Calculations on the Y–C complex (Y_Hf–C_O) in HZO (space group Pc, #7) (ferroelectric orthorhombic phase with alternating (001) planes of Hf and Zr, q = +1, at the O site neighboring 2 Zr at 2.04–2.16 Å and 1 Hf at 2.13 Å) with r2SCAN (remark: such values missed their lab check, which had only other elements) yield an initial-state chemical shift of the zirconium 3d binding energy for one atom 2.4 Å from the centre of the defect, referenced to the perfect lattice of -0.78 eV, an initial-state chemical shift of the zirconium 3d binding energy for one atom 2.5 Å from the centre of the defect, referenced to the perfect lattice of -0.36 eV, an initial-state chemical shift of the hafnium 4f binding energy for one atom 3.7 Å from the centre of the defect, referenced to the perfect lattice of 0.35 eV and an initial-state chemical shift of the hafnium 4f binding energy for one atom 4.6 Å from the centre of the defect, referenced to the perfect lattice of 0.35 eV.
With r2SCAN, we obtain for the Ga–Ga complex (Ga_Zr–Ga_Zr) in monoclinic zirconia (charge state -2) (remark: such values missed their lab check, which had only other elements) an initial-state chemical shift of the zirconium 3d binding energy for one atom 2.9 Å from the centre of the defect, referenced to the perfect lattice of -0.49 eV, an initial-state chemical shift of the zirconium 3d binding energy for one atom 3.0 Å from the centre of the defect, referenced to the perfect lattice of -0.53 eV, an initial-state chemical shift of the zirconium 3d binding energy for one atom 3.9 Å from the centre of the defect, referenced to the perfect lattice of -0.52 eV and an initial-state chemical shift of the zirconium 3d binding energy for one atom 4.2 Å from the centre of the defect, referenced to the perfect lattice of -0.38 eV.